| Crystal | Space group | Functional | ΔHf [eV per atom] |
|---|---|---|---|
| strontium scandate | Cmcm, no. 63 | r2SCANh | -3.64 |
| MgPt₄Cu | Cmmm, no. 65 | r²SCAN | -0.39 |
| Cs2SnSb2S6 | P-3 | r²SCAN | -0.79 |
| LaMg₆Ge₂ | P3̄m1, no. 164 | r²SCAN | -0.25 |
| Sc2RuPd | P4/mmm | r²SCAN | -0.85 |
| ZnIn₄P₄S | R3m, no. 160 | HSE06+D3 | -0.39 |
| Zr5Sb3N | P63/mcm | r²SCAN | -1.05 |
| La₅CuBi₃ | P6₃/mcm, no. 193 | r2SCAN+rVV10 | -0.90 |
| PuAl2Ge | P4/mmm | r²SCAN | -0.43 |
| Ag8Zn3Sc4ZrF28 | P1 | r²SCAN | -2.80 |
| Zr₂TaRu₅B₂ | P4/mbm, no. 127 | r²SCAN | -0.72 |
| ordered Mg₀.₂₅Cd₀.₇₅S | P4̄3m, no. 215 | r2SCAN+rVV10 | -1.00 |